DFT results

crystal; space group; method; enthalpy of formation [eV per atom]
Cr3AlN; Pm-3m; PBEsol; -0.39